DFT results

## amorphous LaAlO3, one H2 molecule, at one cell's bottleneck, in a ring of 2 Al, 2 La and 4 O atoms, centred 1.13 Å from the nearest atom of the undisturbed glass, closest contact H to O 1.87 Å
r2SCAN+rVV10 results
remark: not checked against measurements; a learned potential made the glass; bonds of the glass change; for the intact gas, which may also react with the glass; a lower site may be missing
migration barrier from the lowest-energy site to the highest saddle point on the most favorable path through the glass: 1.22 eV

## non-crystalline TiSi₂O₆, one CH4 molecule, at one cell's bottleneck, in a ring of 3 Ti, 4 Si and 7 O atoms, centred 2.17 Å from the nearest atom of the undisturbed glass, closest contact H to O 2.09 Å
rev-vdW-DF2 on r2SCAN+rVV10 geometries results
remark: not checked against measurements; a learned potential made the glass; counted from a lower form of the glass
migration barrier from the lowest-energy site to the highest saddle point on the most favorable path through the glass: 1.92 eV

## amorphous La2Si2O7, one H2O molecule, at one cell's bottleneck, in a ring of 2 La, 4 Si and 6 O atoms, centred 1.7 Å from the nearest atom of the undisturbed glass, closest contact H to O 1.52 Å
r2SCAN+rVV10 results
remark: not checked against measurements; a learned potential made the glass; for the intact gas, which may also react with the glass; a lower path may be missing; the energy may include a settling of the glass; a lower site may be missing
migration barrier from the lowest-energy site to the highest saddle point on the most favorable path through the glass: 1.83 eV

## hydrogenated amorphous silicon carbon nitride (SiCN:H) with 21 at.% H (model composition Si₄₆N₃₂C₂₆H₂₈), one CH4 molecule, at one cell's bottleneck, in a ring of 10 Si, 6 C and 4 N atoms, centred 1.82 Å from the nearest atom of the undisturbed glass, closest contact H to H 1.73 Å
r2SCAN on r2SCAN+rVV10 geometries results
remark: not checked against measurements; the glass is a bond-switching model; for the intact gas, which may also react with the glass; counted from a lower form of the glass
migration barrier from the lowest-energy site to the highest saddle point on the most favorable path through the glass: 1.30 eV

## amorphous ZnSnO3, one Ne atom, at one cell's bottleneck, in a ring of 4 Sn, 1 Zn and 5 O atoms, centred 1.63 Å from the nearest atom of the undisturbed glass, closest contact Ne to O 2.20 Å
r2SCAN+rVV10 results
remark: not checked against measurements; a learned potential made the glass; the energy may include a settling of the glass; a lower site may be missing
migration barrier from the lowest-energy site to the highest saddle point on the most favorable path through the glass: 1.57 eV